With DFT-r2SCAN, we obtain for a free-standing 0.64 nm thick (0001) film of Ru (space group P63/mmc) (3 atomic layers, with 7.9 N atoms/nm² adsorbed in an ordered layer on the top face, 300 K, current along [1-100]) (remark: not checked against measurements) a ballistic conductance per unit width at E − E<sub>F</sub> = -0.2 eV of 11.5 G₀/nm, a ballistic conductance per unit width at E − E<sub>F</sub> = -0.1 eV of 12.5 G₀/nm, a ballistic conductance per unit width at E − E<sub>F</sub> = +0.1 eV of 11.9 G₀/nm and a ballistic conductance per unit width at E − E<sub>F</sub> = +0.2 eV of 11.7 G₀/nm.
Calculations on a substrate-free layer, 0.53 nm thick, parallel to the (001) plane of TiSi<sub>2</sub> (titanium disilicide) (space group No. 63) (3 atomic layers, 300 K, current along [1-10]) with PBEsol on rescaled r2SCAN geometries (remark: not checked against measurements) yield a ballistic conductance per unit width at E − E<sub>F</sub> = -0.2 eV of 4.58 G₀/nm, a ballistic conductance per unit width at E − E<sub>F</sub> = -0.1 eV of 4.58 G₀/nm, a ballistic conductance per unit width at E − E<sub>F</sub> = +0.1 eV of 4.69 G₀/nm and a ballistic conductance per unit width at E − E<sub>F</sub> = +0.2 eV of 4.76 G₀/nm.
With DFT-r2SCAN, we obtain for a substrate-free layer, 0.52 nm thick, parallel to the (100) plane of TaAs (tantalum arsenide) (space group No. 109) (3 atomic layers, 300 K, current along [001]) (remark: not checked against measurements) a ballistic conductance per unit width G/W of 1.20 G₀/nm, a ballistic conductance normalised to cross-sectional area of 0.181 ×10¹⁵ S/m², a ballistic conductance per area normalized to the bulk value of 9.77 and a ratio of electrical conductivity to that of the bulk for a common constant relaxation time of 7.63.
Calculations on a substrate-free layer, 1.18 nm thick, parallel to the (111) plane of Al<sub>3</sub>Sc (scandium trialuminide) (space group No. 221) (5 atomic layers, 300 K, current along [1-21]) with PBEsol on rescaled r2SCAN geometries (remark: not checked against measurements) yield a ballistic conductance per unit width G/W of 5.30 G₀/nm, a ballistic conductance normalised to cross-sectional area of 0.349 ×10¹⁵ S/m², a ballistic conductance per area normalized to the bulk value of 0.616 and a ratio of electrical conductivity to that of the bulk for a common constant relaxation time of 0.330.
Calculations on a substrate-free layer, 0.76 nm thick, parallel to the (100) plane of Rh (rhodium) (space group No. 225) (4 atomic layers, with 6.9 N atoms/nm² adsorbed in an ordered layer on the top face, 300 K, current along [001]) with RPBE on rescaled r2SCAN geometries (remark: not checked against measurements) yield a ballistic conductance per unit width at E − E<sub>F</sub> = -0.2 eV of 14.1 G₀/nm, a ballistic conductance per unit width at E − E<sub>F</sub> = -0.1 eV of 15.2 G₀/nm, a ballistic conductance per unit width at E − E<sub>F</sub> = +0.1 eV of 12.4 G₀/nm and a ballistic conductance per unit width at E − E<sub>F</sub> = +0.2 eV of 13.3 G₀/nm.
Calculations on a substrate-free layer, 0.57 nm thick, parallel to the (110) plane of CuAl<sub>2</sub> (copper dialuminide) (space group No. 140) (5 atomic layers, both faces Al-terminated and cut 1.35 Å above the next Al layer, with 4.9 N atoms/nm² adsorbed in an ordered layer on the top face, 300 K, current along [001]) with DFT-r2SCAN (remark: not checked against measurements) yield a ballistic conductance per unit width at E − E<sub>F</sub> = -0.2 eV of 2.49 G₀/nm, a ballistic conductance per unit width at E − E<sub>F</sub> = -0.1 eV of 3.28 G₀/nm, a ballistic conductance per unit width at E − E<sub>F</sub> = +0.1 eV of 4.06 G₀/nm and a ballistic conductance per unit width at E − E<sub>F</sub> = +0.2 eV of 3.67 G₀/nm.
Calculations on a substrate-free layer, 0.45 nm thick, parallel to the (112) plane of NbAs (niobium arsenide) (space group No. 109) (4 atomic layers, unlike faces with the top one Nb-terminated, 300 K, current along [11-1]) with RPBE on rescaled r2SCAN geometries (remark: not checked against measurements) yield a ballistic conductance per unit width at E − E<sub>F</sub> = -0.2 eV of 3.04 G₀/nm, a ballistic conductance per unit width at E − E<sub>F</sub> = -0.1 eV of 1.28 G₀/nm, a ballistic conductance per unit width at E − E<sub>F</sub> = +0.1 eV of 0.926 G₀/nm and a ballistic conductance per unit width at E − E<sub>F</sub> = +0.2 eV of 1.97 G₀/nm.
With DFT-r2SCAN, we obtain for a substrate-free layer, 2.41 nm thick, parallel to the (100) plane of CoSi (cobalt monosilicide) (space group No. 198) (44 atomic layers, both faces Co/Si-terminated and cut 0.87 Å above the next Co/Si layer, 300 K, current along the more conductive in-plane <100> axis) (remark: not checked against measurements; magnetic here, unlike the bulk, perhaps spuriously; functionals differ widely on its moments) a ballistic conductance per unit width G/W of 4.66 G₀/nm, a ballistic conductance normalised to cross-sectional area of 0.150 ×10¹⁵ S/m², a ballistic conductance per area normalized to the bulk value of 2.28, a ratio of electrical conductivity to that of the bulk for a common constant relaxation time of 2.90 and a G↑/(G↑ + G↓) in the ballistic limit (↑ = majority spin) of 59 %.
With DFT-r2SCAN, we obtain for a free-standing 1.78 nm thick (111) film of Ir (space group Fm-3m) (8 atomic layers, with 7.8 H atoms/nm² adsorbed in an ordered layer on the top face, 300 K, current along [10-1]) (remark: not checked against measurements) a ballistic conductance per unit width G/W of 32.2 G₀/nm, a ballistic conductance normalised to cross-sectional area of 1.40 ×10¹⁵ S/m², a ballistic conductance per area normalized to the bulk value of 0.698, a ratio of electrical conductivity to that of the bulk for a common constant relaxation time of 0.527 and a ballistic conductance ratio G/G<sub>clean</sub> (same crystallographic direction) of 0.806.
With PBEsol + non-self-consistent spin-orbit coupling on rescaled r2SCAN geometries, we obtain for a substrate-free layer, 1.78 nm thick, parallel to the (110) plane of Mo (molybdenum) (space group No. 229) (8 atomic layers, 300 K, current along [001]) (remark: not checked against measurements) a ballistic conductance per unit width at E − E<sub>F</sub> = -0.2 eV of 31.2 G₀/nm, a ballistic conductance per unit width at E − E<sub>F</sub> = -0.1 eV of 31.0 G₀/nm, a ballistic conductance per unit width at E − E<sub>F</sub> = +0.1 eV of 32.0 G₀/nm and a ballistic conductance per unit width at E − E<sub>F</sub> = +0.2 eV of 33.6 G₀/nm.
Calculations on a substrate-free layer, 0.75 nm thick, parallel to the (110) plane of CoSi<sub>2</sub> (cobalt disilicide) (space group No. 225) (4 atomic layers, with 5 F atoms/nm² adsorbed in an ordered layer on the top face, 300 K, current along [001]) with RPBE on rescaled r2SCAN geometries (remark: not checked against measurements) yield a ballistic conductance per unit width G/W of 3.31 G₀/nm, a ballistic conductance normalised to cross-sectional area of 0.337 ×10¹⁵ S/m², a ballistic conductance per area normalized to the bulk value of 0.428, a ratio of electrical conductivity to that of the bulk for a common constant relaxation time of 0.148 and a ballistic conductance ratio G/G<sub>clean</sub> (same crystallographic direction) of 0.519.
Calculations on a substrate-free layer, 4.07 nm thick, parallel to the (111) plane of Pt (platinum) (space group No. 225) (18 atomic layers, 300 K, current along [1-21]) with DFT-PBEsol (remark: not checked against measurements) yield a ballistic conductance per unit width G/W of 93.9 G₀/nm, a ballistic conductance normalised to cross-sectional area of 1.79 ×10¹⁵ S/m², a ballistic conductance per area normalized to the bulk value of 0.826 and a ratio of electrical conductivity to that of the bulk for a common constant relaxation time of 0.707.
Calculations on a free-standing 2.99 nm thick (111) film of Al (space group Fm-3m) (13 atomic layers, 300 K, current along [1-21]) with PBEsol on rescaled r2SCAN geometries (remark: not checked against measurements) yield a ballistic conductance per unit width G/W of 45.9 G₀/nm, a ballistic conductance normalised to cross-sectional area of 1.18 ×10¹⁵ S/m², a ballistic conductance per area normalized to the bulk value of 0.787 and a ratio of electrical conductivity to that of the bulk for a common constant relaxation time of 0.666.
Calculations on a free-standing 2.96 nm thick (101) film of MoSi2 (space group I4/mmm) (30 atomic layers, both faces Si-terminated and cut 0.99 Å above the next Mo layer, 300 K, current along [010]) with DFT-r2SCAN (remark: not checked against measurements) yield a ballistic conductance per unit width G/W of 10.1 G₀/nm, a ballistic conductance normalised to cross-sectional area of 0.263 ×10¹⁵ S/m², a ballistic conductance per area normalized to the bulk value of 2.43 and a ratio of electrical conductivity to that of the bulk for a common constant relaxation time of 1.67.
Calculations on a free-standing 1.05 nm thick (110) film of RhAl (space group Pm-3m) (5 atomic layers, with 8 Cl atoms/nm² adsorbed in an ordered layer on the top face, 300 K, current along [001]) with DFT-r2SCAN (remark: not checked against measurements; the adsorbed atoms are so close that they probably repel and overlap) yield a ballistic conductance per unit width at E − E<sub>F</sub> = -0.2 eV of 8.72 G₀/nm, a ballistic conductance per unit width at E − E<sub>F</sub> = -0.1 eV of 8.11 G₀/nm, a ballistic conductance per unit width at E − E<sub>F</sub> = +0.1 eV of 7.72 G₀/nm and a ballistic conductance per unit width at E − E<sub>F</sub> = +0.2 eV of 7.22 G₀/nm.
With RPBE on rescaled r2SCAN geometries, we obtain for a substrate-free layer, 0.62 nm thick, parallel to the (111) plane of NiSi<sub>2</sub> (nickel disilicide) (space group No. 225) (6 atomic layers, both faces Si-terminated and cut 0.78 Å above the next Ni layer, 300 K, current along [10-1]) (remark: not checked against measurements; a slightly lower magnetic state may exist) a ballistic conductance per unit width at E − E<sub>F</sub> = -0.2 eV of 3.66 G₀/nm, a ballistic conductance per unit width at E − E<sub>F</sub> = -0.1 eV of 3.93 G₀/nm, a ballistic conductance per unit width at E − E<sub>F</sub> = +0.1 eV of 5.76 G₀/nm and a ballistic conductance per unit width at E − E<sub>F</sub> = +0.2 eV of 5.43 G₀/nm.